Task: estimate the r²SCAN result for the sodium lithium protactinium sulfide NaLi2PaS4 in P2/m.
Answer: distance to the convex hull 44 meV/atom, crystal binding energy relative to isolated atoms 4.45 eV atom⁻¹, mass per unit volume 4.02 g cm⁻³ and formation energy with SOC -1.659 eV atom⁻¹

Task: estimate the r²SCAN+rVV10 result for Y4Te3Se4 in C2/m.
Answer: electron effective mass mn* (density of states) 1.4 m₀, electron effective density of states (Nc) at 300 K 4.1e+19 cm^-3, energy separation to the next conduction band 0.41 eV, effective mass (holes) 0.73 m₀, hole density-of-states effective mass 1.4 m₀ and VB effective density of states at 300 K 4.3e+19 cm^-3

Task: estimate the r²SCAN+rVV10 result for ordered HgTe0.25Se0.5S0.25 in I-42m.
Answer: formation energy per atom -0.20 eV atom⁻¹

Q: What does r²SCAN give for the calcium platinum antimonide CaPt5Sb2 in Immm?
A: The imaginary part of the dielectric constant due to interband transitions at 0.5 eV is 62, the imaginary part of the dielectric constant due to interband transitions at 0.75 eV is 50, the imaginary part of the dielectric constant due to interband transitions at 1 eV is 35, the imaginary part of the dielectric constant due to interband transitions at 1.25 eV is 28, the imaginary part of the dielectric constant due to interband transitions at 1.5 eV is 22 and the imaginary part of the dielectric constant due to interband transitions at 2 eV is 18.

Task: estimate the r²SCAN result for Ba3Ag2Si2 in C2/m.
Answer: 450 nm reflectance 36 %, 550 nm reflectance 45 %, 633 nm reflectance 45 % and 650 nm reflectance 44 %

Task: estimate the r²SCAN result for intermetallic Zr4PdAl in I422.
Answer: mean Bader effective charge QB of Zr 0.70 e, mean Bader effective charge QB of Pd -2.14 e and mean Bader effective charge QB of Al -0.67 e

Q: What does r²SCAN shifted to the HSE06 gap give for the potassium technetium fluoride KTcF5 in C2/c?
A: The refractive index n (λ → ∞) is 1.48, the electronic contribution to the dielectric constant is 2.20, the real refractive index (589 nm) is 1.50, the double refraction at long wavelengths is 0.047, the birefringence value (Δn) at λ = 589 nm is 0.044 and the V-number is 39.

Q: What does r²SCAN+rVV10 give for RbCuTiTe2Se in P21/m?
A: The EFG Vzz (Rb) is -3.23 ×10²¹ V/m², the EFG asymmetry (Rb) is 0.57, the magnitude of CQ(Rb) is 10.4 MHz, the frequency of the uppermost Rb NQR line is 5.49 MHz, the EFG Vzz (Cu) is 0.36 ×10²¹ V/m² and the EFG asymmetry (Cu) is 0.91.

Q: What does r²SCAN give for the yttrium scandium arsenide YSc2As in Cmcm?
A: The Fermi-level density of states is 0.76 per eV per atom.

Task: estimate the r²SCAN result for intermetallic TbPtSn in Pnma.
Answer: real permittivity ε′ at 633 nm 0.57 and ε″(633 nm) 14

Q: What does HSE give for the copper molybdenum oxide CuMoO4 in P-1?
A: The calculated band gap is 3.43 eV.

Q: What does r²SCAN give for intermetallic Mg4AgGa in C2/m?
A: The silver 4d occupation number per atom is 9.9, the centre of gravity of the occupied Ag 4d states with respect to the Fermi energy is -5.56 eV, the gallium 4s occupation number per atom is 1.7, the centre of gravity of the occupied Ga 4s states with respect to the Fermi energy is -6.12 eV, the gallium 4p occupation number per atom is 3.3 and the centre of gravity of the occupied Ga 4p states with respect to the Fermi energy is -2.87 eV.

Task: estimate the r²SCAN result for Mg2InN in P63/mmc.
Answer: formation energy per atom -0.56 eV atom⁻¹

Task: estimate the r²SCAN result for ScZn3 in Fm-3m.
Answer: real permittivity ε′ at 633 nm 2.2 and ε″(633 nm) 23

Q: What does r²SCAN+U give for the barium samarium molybdenum oxide Ba2SmMoO6 in P-1?
A: The hole effective mass at 6° from [1−10] is 3.4 m₀, the hole effective mass mh* at 8° from the (001) normal is 3.7 m₀ and the hole effective mass at 6° from [110] is 32 m₀.

Task: estimate the r²SCAN result for intermetallic ZrTi2In4 in I4/mmm.
Answer: 450 nm reflectance 40 %, 550 nm reflectance 48 %, 633 nm reflectance 49 % and 650 nm reflectance 48 %